{"compound": "a regular O atom (as a self-trapping site) near the interface of amorphous HfO2 on amorphous InGaZn4O7", "system": "3.6 Å into the amorphous HfO2 from interface 2, at a site bonded to 3 Hf", "method": "TASK", "remark": "one site in one model; the glass itself may hold the carrier; the same calculation in HSE06 missed its lab check", "(+1/0) charge transition level above the a-InGaZn4O7 VBM [eV]": 0.08}
{"compound": "N_O with added H near the a-Al2O3/a-InGaZn4O7 interface", "system": "z = 2.2 Å into amorphous InGaZn4O7, with z = 0 at interface 1", "method": "HISS", "remark": "one site in one model; the passivant doesn't stay bonded at the defect; includes a wider rearrangement of the stack; an unsure charge correction; its depth differs with its charge; the same calculation in HSE06 missed its lab check", "(+6/+5) charge transition level above the a-InGaZn4O7 VBM [eV]": 1.22}